Computed values

BEEF-vdW gives monoclinic InTl$_{2}$K$_{3}$I$_{6}$ (space group Cm) a directional harmonic mean hole mass ⟨1/m$_{h}$*⟩⁻¹ of 1.593 m_e and a KTlI$_{2}$–KInI$_{2}$ mixing energy (R3m endmembers as reference) of 0.033 meV per atom. DFT (r2SCAN) predicts that rhombohedral Ag$_{2}$AuNi (space group R3m) has a min. optical phonon freq. at Γ (imag. as negative) of 49.22 cm^-1. RPA@PBEsol gives monoclinic cobalt monosilicide (space group C2/m) (remark: doubtful: it includes the strain energy of another functional's geometry) a total energy with respect to the P213 structure of 109.2 meV per atom. HSE03 gives monoclinic BiSc$_{4}$Te$_{4}$ (space group C2/m) a V/N of 28.2 Å³/atom. SevenNet-0 (machine-learned potential) predicts that trigonal Au$_{2}$MgSrSi$_{2}$ (space group P$\bar{3}$m1) has a min. optical phonon freq. at Γ (imag. as negative) of 34.05 cm^-1. DFT (r2SCAN) predicts that AuCrO2 (space group R-3m) (on the lattice of AuNiO2) has a largest single-site spin moment (m$_{max}$) of 2.559 μB. MACE-MPA-0+D3(BJ) (machine-learned potential) predicts that LiAl2BiO6 (lithium aluminum bismuth oxide) (space group R3) has a B$_{0}$ of 157 GPa. DFT (r2SCAN) predicts that SrTa2S5O (space group Cm) (-1% uniaxial strain along [001]) has a strain-induced change in total energy of 0.275 meV per atom and a uniaxial normal stress (compression negative) of -0.373 GPa. DFT (PBEsol) gives tetragonal Ru$_{2}$YSrSi$_{2}$ (space group P4mm) a ΔH$_{f}$ of -0.68 eV per atom. hybrid DFT (HSE06) gives Ru2TiMoSi4 (space group Pm) a DOS near E$_{F}$ (about ±0.2 eV) of 0.206 states/eV per atom. MACE-MPA-0 (machine-learned potential) predicts that Zn2SiO4 (space group I-42d) (remark: without LO-TO splitting) has a highest phonon wavenumber at q = 0 (without LO–TO splitting) of 852 cm^-1. DFT (PBEsol) gives tetragonal PbHf$_{4}$GeAs$_{6}$ (space group I$\bar{4}$2m) a cell length a of 5.337 Å, a c-axis length of 16.22 Å, a calculated density of 10.37 g/cm³ and an average nearest-neighbor distance of 2.738 Å. r2SCAN+SOC predicts that orthorhombic CuAgSb$_{2}$ (space group Amm2) has a V/N of 23.6 Å³/atom. DFT (LDA) gives rhombohedral Sn$_{2}$Pb$_{3}$S$_{4}$Se (space group R3m) a ΔH$_{f}$ of -0.54 eV per atom. hybrid DFT (HSE06) gives orthorhombic lithium cobaltate (space group Pmmn) (remark: doubtful) a computed electronic band gap of 2.83 eV. r2SCAN+rVV10 predicts that Al2Ga2TiO8 (space group C2/m) has a Ga$_{4}$TiO$_{8}$–Al$_{4}$TiO$_{8}$ mixing energy (C2/m endmembers as reference) of 7.159 meV per atom.